r2SCAN+U and HSE06 predicts that CrBa2O4 [Pnma, orthorhombic] (remark: has imaginary modes) has an ε(0) of 21.6.

DFT (r2SCAN) gives ZnC4O4·2H2O [C2/c, monoclinic] an ε(0) of 5.6.

DFT (r2SCAN) gives SrZn2P2 [P-3m1] an ε(0) of 16.9.

DFT (r2SCAN) predicts that Dy2(SO3)2(SO4)·2H2O [C2/c, monoclinic] has an ε(0) of 7.0.

DFT (r2SCAN) gives La2GeO7C [P-1, triclinic] an ε(0) of 14.2.

r2SCAN and HSE06 predicts that CaFeOSe [Pnma] has an ε(0) of 10.1.

DFT (r2SCAN) predicts that spinel magnesium scandium selenide [Fd-3m, cubic] has an ε(0) of 14.6.

r2SCAN+U and PBEsol+U gives Pt3MnO6 [Cmmm, orthorhombic] an ε(0) of 18.2.